First-principles data

hydrogen interstitial (H_i) in amorphous In-Ga oxide with In:Ga = 3:1 (charge +1, H bonded to an O whose In neighbours lie at 2.20, 2.27, 2.37 Å, next O at 2.23 Å from the H) was studied in r²SCAN (remark: a learned potential made the glass; this method's wavenumbers just missed their lab check), where its harmonic O-H stretching frequency equals 3542 cm-1, its d_O-H equals 0.977 Å and its Bader charge of H equals 0.59 e. Within r²SCAN, amorphous indium gallium zinc oxide (In:Ga:Zn = 3:1:1 in atomic ratio) with interstitial hydrogen (q = -1, hydroxyl site: O coordinated by Zn (1.91 Å), In (2.15 Å), In (2.59 Å), next O 1.6 Å away from H) (remark: a learned potential made the glass; this method's wavenumbers just missed their lab check) is found to have a harmonic O-H stretching frequency of 2999 cm-1, a d_O-H of 0.999 Å and a Bader charge of H of 0.61 e. interstitial H in non-crystalline In2O3 (charge +1, H bonded to an O whose In neighbours lie at 2.20, 2.21, 2.62 Å, next O at 1.71 Å from the H) was studied in r²SCAN (remark: a learned potential made the glass; this method's wavenumbers just missed their lab check), where its harmonic O-H stretching frequency equals 3134 cm-1, its d_O-H equals 0.996 Å and its Bader charge of H equals 0.61 e. Within r²SCAN, interstitial H in non-crystalline InGaZnO4 (charge -1, hydroxyl O bonded to Zn at 2.02 and 2.06 Å and In at 2.22 Å, next O at 1.95 Å from H) (remark: a learned potential made the glass; this method's wavenumbers just missed their lab check) is found to have a harmonic O-H stretching frequency of 3559 cm-1, a d_O-H of 0.973 Å and a Bader charge of H of 0.59 e. hydrogen interstitial (H_i) in amorphous In-Zn oxide with In:Zn = 2:1 (charge -1, hydroxyl O bonded to Zn at 1.96 and 2.06 Å and In at 2.24 Å, next O at 2.22 Å from H) was studied in r²SCAN (remark: a learned potential made the glass; this method's wavenumbers just missed their lab check), where its harmonic O-H stretching frequency equals 3349 cm-1, its d_O-H equals 0.979 Å and its Bader charge of H equals 0.50 e. Within r²SCAN, hydrogen interstitial (H_i) in amorphous Ga-Zn oxide with Ga:Zn = 5:1 (charge state q = +1, hydroxyl with r(O–Ga) = 1.89, 1.94 Å and r(H···O) = 2.68 Å to the next O) (remark: a learned potential made the glass; this method's wavenumbers just missed their lab check) is found to have a harmonic O-H stretching frequency of 3726 cm-1, a d_O-H of 0.968 Å and a Bader charge of H of 0.63 e. Within r²SCAN, hydrogen interstitial (H_i) in amorphous In-Zn oxide with In:Zn = 1:3 (q = -1, hydroxyl with O–Zn = 1.96 Å and O–In = 2.13 Å, next O at 2.13 Å from H) (remark: a learned potential made the glass; this method's wavenumbers just missed their lab check) is found to have a harmonic O-H stretching frequency of 3698 cm-1, a d_O-H of 0.966 Å and a Bader charge of H of 0.56 e. interstitial H in amorphous In-Ga oxide (In:Ga = 1:5) (charge -1, as a hydroxyl whose O is bonded to Ga at 1.98 Å, Ga at 2.24 Å, In at 2.27 Å, with the next O 2.01 Å from H) was studied in r²SCAN (remark: a learned potential made the glass; this method's wavenumbers just missed their lab check), where its harmonic O-H stretching frequency equals 3542 cm-1, its d_O-H equals 0.973 Å and its Bader charge of H equals 0.57 e. Within r²SCAN, amorphous indium gallium zinc oxide (In:Ga:Zn = 10:1:1 in atomic ratio) with interstitial hydrogen (charge state q = +1, hydroxyl with r(O–In) = 2.14, 2.20 Å and r(H···O) = 1.98 Å to the next O) (remark: a learned potential made the glass; this method's wavenumbers just missed their lab check) is found to have a harmonic O-H stretching frequency of 3515 cm-1, a d_O-H of 0.977 Å and a Bader charge of H of 0.60 e. Within r²SCAN, interstitial H in amorphous In-Ga-Zn oxide (In:Ga:Zn = 5:1:6) (charge +1, as a hydroxyl whose O is bonded to Zn at 2.01 Å, In at 2.16 Å, In at 2.29 Å, with the next O 1.58 Å from H) (remark: a learned potential made the glass; this method's wavenumbers just missed their lab check) is found to have a harmonic O-H stretching frequency of 2784 cm-1, a d_O-H of 1.013 Å and a Bader charge of H of 0.63 e. Within r²SCAN, interstitial H in amorphous In-Ga-Zn oxide (In:Ga:Zn = 1:1:2) (charge -1, as a hydroxyl whose O is bonded to Zn at 1.95 Å, Ga at 2.04 Å, In at 2.62 Å, with the next O 1.94 Å from H) (remark: a learned potential made the glass; this method's wavenumbers just missed their lab check) is found to have a harmonic O-H stretching frequency of 3422 cm-1, a d_O-H of 0.981 Å and a Bader charge of H of 0.60 e. hydrogen interstitial (H_i) in amorphous In-Zn oxide with In:Zn = 1:2 (q = -1, hydroxyl with O–Zn = 2.01 Å and O–In = 2.16 Å, next O at 2.0 Å from H) was studied in r²SCAN (remark: a learned potential made the glass; this method's wavenumbers just missed their lab check), where its harmonic O-H stretching frequency equals 3584 cm-1, its d_O-H equals 0.971 Å and its Bader charge of H equals 0.57 e. Within r²SCAN, interstitial H in amorphous In-Ga-Zn oxide (In:Ga:Zn = 1:4:1) (charge -1, as a hydroxyl whose O is bonded to Ga at 1.88 Å, In at 2.10 Å, with the next O 1.91 Å from H) (remark: a learned potential made the glass; this method's wavenumbers just missed their lab check) is found to have a harmonic O-H stretching frequency of 3522 cm-1, a d_O-H of 0.974 Å and a Bader charge of H of 0.63 e. amorphous indium gallium zinc oxide (In:Ga:Zn = 2:1:1 in atomic ratio) with interstitial hydrogen (q = +1, hydroxyl site: O coordinated by Ga (1.94 Å), Zn (2.19 Å), Zn (2.31 Å), next O 2.35 Å away from H) was studied in r²SCAN (remark: a learned potential made the glass; this method's wavenumbers just missed their lab check), where its harmonic O-H stretching frequency equals 3633 cm-1, its d_O-H equals 0.973 Å and its Bader charge of H equals 0.60 e. Within r²SCAN, interstitial H in amorphous In-Ga oxide (In:Ga = 2:1) (charge -1, as a hydroxyl whose O is bonded to In at 2.19 Å, In at 2.23 Å, Ga at 2.24 Å, with the next O 1.99 Å from H) (remark: a learned potential made the glass; this method's wavenumbers just missed their lab check) is found to have a harmonic O-H stretching frequency of 3445 cm-1, a d_O-H of 0.981 Å and a Bader charge of H of 0.60 e. Within r²SCAN, amorphous indium gallium zinc oxide (In:Ga:Zn = 1:3:6 in atomic ratio) with interstitial hydrogen (charge -1, H bonded to an O whose Zn neighbours lie at 1.95, 2.00, 2.33 Å, next O at 2.01 Å from the H) (remark: a learned potential made the glass; this method's wavenumbers just missed their lab check) is found to have a harmonic O-H stretching frequency of 3521 cm-1, a d_O-H of 0.976 Å and a Bader charge of H of 0.59 e. Within r²SCAN, hydrogen interstitial (H_i) in amorphous Ga-Zn oxide with Ga:Zn = 1:5 (charge +1, H bonded to an O whose Zn neighbours lie at 1.97, 2.04, 2.12 Å, next O at 1.84 Å from the H) (remark: a learned potential made the glass; this method's wavenumbers just missed their lab check) is found to have a harmonic O-H stretching frequency of 3289 cm-1, a d_O-H of 0.987 Å and a Bader charge of H of 0.60 e. interstitial H in amorphous In-Ga-Zn oxide (In:Ga:Zn = 4:2:3) (charge -1, as a hydroxyl whose O is bonded to Zn at 2.12 Å, In at 2.24 Å, In at 2.31 Å, with the next O 1.6 Å from H) was studied in r²SCAN (remark: a learned potential made the glass; this method's wavenumbers just missed their lab check), where its harmonic O-H stretching frequency equals 3040 cm-1, its d_O-H equals 0.996 Å and its Bader charge of H equals 0.60 e. Within r²SCAN, hydrogen interstitial (H_i) in amorphous In-Zn oxide with In:Zn = 1:1 (charge -1, H bonded to an O whose In neighbours lie at 2.15, 2.23, 2.43 Å, next O at 2.04 Å from the H) (remark: a learned potential made the glass; this method's wavenumbers just missed their lab check) is found to have a harmonic O-H stretching frequency of 3552 cm-1, a d_O-H of 0.976 Å and a Bader charge of H of 0.59 e. amorphous indium gallium zinc oxide (In:Ga:Zn = 2:1:2 in atomic ratio) with interstitial hydrogen (charge -1, hydroxyl O bonded to In at 2.12 and 2.20 Å and Zn at 2.27 Å, next O at 1.73 Å from H) was studied in r²SCAN (remark: a learned potential made the glass; this method's wavenumbers just missed their lab check), where its harmonic O-H stretching frequency equals 3254 cm-1, its d_O-H equals 0.987 Å and its Bader charge of H equals 0.62 e. Within r²SCAN, hydrogen interstitial (H_i) in amorphous In-Ga oxide with In:Ga = 1:2 (hydroxyl O bridging two Ga at 2.09 and 2.30 Å and one In at 2.22 Å, 1.93 Å between H and the next-closest O, defect in the -1 state) (remark: a learned potential made the glass; this method's wavenumbers just missed their lab check) is found to have a harmonic O-H stretching frequency of 3509 cm-1, a d_O-H of 0.978 Å and a Bader charge of H of 0.60 e. Within r²SCAN, amorphous indium gallium zinc oxide (In:Ga:Zn = 1:1:4 in atomic ratio) with interstitial hydrogen (q = +1, hydroxyl with O–Zn = 1.98 Å and O–In = 2.06 Å, next O at 1.71 Å from H) (remark: a learned potential made the glass; this method's wavenumbers just missed their lab check) is found to have a harmonic O-H stretching frequency of 3268 cm-1, a d_O-H of 0.985 Å and a Bader charge of H of 0.60 e. Within r²SCAN, interstitial H in amorphous Ga-Zn oxide (Ga:Zn = 2:1) (charge +1, as a hydroxyl whose O is bonded to Zn at 1.98 Å, Ga at 2.03 Å, with the next O 2.18 Å from H) (remark: a learned potential made the glass; this method's wavenumbers just missed their lab check) is found to have a harmonic O-H stretching frequency of 3710 cm-1, a d_O-H of 0.968 Å and a Bader charge of H of 0.58 e. Within r²SCAN, amorphous indium gallium zinc oxide (In:Ga:Zn = 2:3:1 in atomic ratio) with interstitial hydrogen (q = +1, hydroxyl with O–Ga = 1.88 Å and O–In = 2.15 Å, next O at 1.89 Å from H) (remark: a learned potential made the glass; this method's wavenumbers just missed their lab check) is found to have a harmonic O-H stretching frequency of 3292 cm-1, a d_O-H of 0.988 Å and a Bader charge of H of 0.61 e. interstitial H in amorphous Ga2O3 (charge -1, as a hydroxyl whose O is bonded to Ga at 1.89 Å, Ga at 1.99 Å, with the next O 1.69 Å from H) was studied in r²SCAN (remark: a learned potential made the glass; this method's wavenumbers just missed their lab check), where its harmonic O-H stretching frequency equals 3265 cm-1, its d_O-H equals 0.987 Å and its Bader charge of H equals 0.62 e. Within r²SCAN, interstitial H in amorphous In-Ga-Zn oxide (In:Ga:Zn = 4:1:1) (charge -1, as a hydroxyl whose O is bonded to In at 2.14 Å, Zn at 2.21 Å, In at 2.27 Å, with the next O 1.89 Å from H) (remark: a learned potential made the glass; this method's wavenumbers just missed their lab check) is found to have a harmonic O-H stretching frequency of 3330 cm-1, a d_O-H of 0.984 Å and a Bader charge of H of 0.58 e. hydrogen interstitial (H_i) in amorphous Ga-Zn oxide with Ga:Zn = 1:2 (q = +1, hydroxyl site: O coordinated by Ga (1.92 Å), Zn (2.01 Å), Zn (2.28 Å), next O 1.52 Å away from H) was studied in r²SCAN (remark: a learned potential made the glass; this method's wavenumbers just missed their lab check), where its harmonic O-H stretching frequency equals 2592 cm-1, its d_O-H equals 1.025 Å and its Bader charge of H equals 0.62 e. Within r²SCAN, hydrogen interstitial (H_i) in amorphous Ga-Zn oxide with Ga:Zn = 1:1 (q = -1, hydroxyl with O–Ga = 1.93 Å and O–Zn = 2.05 Å, next O at 1.76 Å from H) (remark: a learned potential made the glass; this method's wavenumbers just missed their lab check) is found to have a harmonic O-H stretching frequency of 3263 cm-1, a d_O-H of 0.988 Å and a Bader charge of H of 0.61 e. hydrogen interstitial (H_i) in amorphous In-Zn oxide with In:Zn = 5:1 (charge +1, H bonded to an O whose In neighbours lie at 2.26, 2.30, 2.33 Å, next O at 1.57 Å from the H) was studied in r²SCAN (remark: a learned potential made the glass; this method's wavenumbers just missed their lab check), where its harmonic O-H stretching frequency equals 2889 cm-1, its d_O-H equals 1.007 Å and its Bader charge of H equals 0.63 e. Within r²SCAN, interstitial H in amorphous In-Ga-Zn oxide (In:Ga:Zn = 2:2:1) (charge -1, as a hydroxyl whose O is bonded to Ga at 1.90 Å, In at 2.26 Å, with the next O 2.01 Å from H) (remark: a learned potential made the glass; this method's wavenumbers just missed their lab check) is found to have a harmonic O-H stretching frequency of 3569 cm-1, a d_O-H of 0.975 Å and a Bader charge of H of 0.59 e. Within r²SCAN, amorphous indium gallium zinc oxide (In:Ga:Zn = 1:3:2 in atomic ratio) with interstitial hydrogen (q = -1, hydroxyl with O–Zn = 1.91 Å and O–In = 2.10 Å, next O at 1.69 Å from H) (remark: a learned potential made the glass; this method's wavenumbers just missed their lab check) is found to have a harmonic O-H stretching frequency of 3340 cm-1, a d_O-H of 0.981 Å and a Bader charge of H of 0.61 e. Within r²SCAN, interstitial H in amorphous In-Ga-Zn oxide (In:Ga:Zn = 3:2:1) (charge -1, as a hydroxyl whose O is bonded to Ga at 1.94 Å, Zn at 2.08 Å, In at 2.36 Å, with the next O 1.52 Å from H) (remark: a learned potential made the glass; this method's wavenumbers just missed their lab check) is found to have a harmonic O-H stretching frequency of 2652 cm-1, a d_O-H of 1.019 Å and a Bader charge of H of 0.63 e.